DFT results

Crystal & Space group & System & Functional & Remark & Activation energy for vacancy-mediated diffusion at equilibrium, referenced to the most stable site [eV] \\
\hline
hexagonal zirconium & P6₃/mmc & K in solid solution & r²SCAN & this method missed its lab check on differences between solutes & 2.67 \\
hexagonal hafnium & P6₃/mmc & La in solid solution & optB86b-vdW on r2SCAN geometries & the same calculation in r2SCAN missed its lab check on differences between solutes & 2.95 \\
cubic molybdenum & Im3̄m & K in solid solution & r²SCAN & this method missed its lab check on differences between solutes & 3.91 \\
cubic iridium & Fm3̄m & K in solid solution & optB86b-vdW on r2SCAN geometries & the same calculation in r2SCAN missed its lab check on differences between solutes & 3.53 \\
cubic aluminum & Fm3̄m & Rh in solid solution & RPBE on r2SCAN geometries & the same calculation in r2SCAN missed its lab check on differences between solutes & 1.86 \\
hexagonal osmium & P6₃/mmc & La in solid solution & r²SCAN & this method missed its lab check on differences between solutes; may not be converged with the cell's size; this route is in doubt & 4.63 \\
cubic tantalum & Im3̄m & Rh in solid solution & optB86b-vdW on r2SCAN geometries & the same calculation in r2SCAN missed its lab check on differences between solutes & 4.55 \\
W & Im-3m & dissolved Bi & r²SCAN & this method missed its lab check on differences between solutes & 4.83 \\
hexagonal rhenium & P6₃/mmc & Zr in solid solution & optB86b-vdW on r2SCAN geometries & the same calculation in r2SCAN missed its lab check on differences between solutes & 4.45 \\
Ti & P63/mmc & dissolved Ir & PBEsol on r2SCAN geometries & the same calculation in r2SCAN missed its lab check on differences between solutes; this route is in doubt & 2.85 \\
cubic silver & Fm3̄m & Al in solid solution & r²SCAN & this method missed its lab check on differences between solutes & 1.31 \\